PBEsol gives CoMoAs2 (P63/mmc) an elastic constant C33 of 352.9 GPa, an elastic constant C44 of 150.5 GPa, a Poisson's ratio (Hill average) of 0.276, a longitudinal speed of sound in a polycrystal of 6.168 km/s, a transverse speed of sound in a polycrystal of 3.433 km/s and an elastic Debye temperature of 466.5 K.
LDA (VWN) gives UFe2Si2 (I4/mmm) (biaxial ε∥ = +2.25%, (001) plane) a net magnetic moment of 0.00 μB/atom.
PBEsol predicts that CuGaCl3Br (P1) has a density of 3.385 g/cm³, a lattice constant a of 5.525 Å, a lattice constant b of 5.611 Å, a lattice constant c of 6.343 Å and a mean distance from the Cu site to its 4 nearest neighbours of 2.318 Å.
PBEsol predicts that GeSnTe2 (P4/mmm) has a volume of 28.3 Å³/atom.